First-principles data

Formula; Symmetry; System; Theory; Remark; Result
Mg4Ga2N; I41/amd; (110) surface, 7.5 Å film; mBEEF; doubtful; electronic density of states near the Fermi level (within about 0.2 eV) 0.409 states/eV per atom
(100)-oriented BaIrGe surface; P4/nmm; 4.2-Å-thick slab; LDA; doubtful; electronic density of states near the Fermi level (within about 0.2 eV) 0.893 states/eV per atom
(101)-oriented Au₂Zn₂In surface; I4/mmm; 10.7-Å-thick slab; r2SCAN+D3(BJ)+SOC; -; electronic density of states near the Fermi level (within about 0.2 eV) 0.274 states/eV per atom
Nb3MoAl2C2; P3m1; -; N12; -; electronic density of states near the Fermi level (within about 0.2 eV) 0.409 states/eV per atom
(100)-oriented TaMo₈ surface; I4/mmm; 9.4-Å-thick slab; r2SCAN+SOC; doubtful; electronic density of states near the Fermi level (within about 0.2 eV) 0.917 states/eV per atom
(110)-oriented LaSc₂Al₃ surface; P4/mmm; 12.2-Å-thick slab; r²SCAN; -; electronic density of states near the Fermi level (within about 0.2 eV) 0.526 states/eV per atom
YScFe2CGe2; Cm; -; HSE03; -; electronic density of states near the Fermi level (within about 0.2 eV) 0.424 states/eV per atom
TiMnFePt; F-43m; -; PBEsol+SOC; -; "electronic density of states near the Fermi level (within about 0.2 eV) 0.469 states/eV per atom; largest on-site spin moment 3.268 μ_B; highest atom-resolved orbital moment mL in absolute value 0.048 μ_B"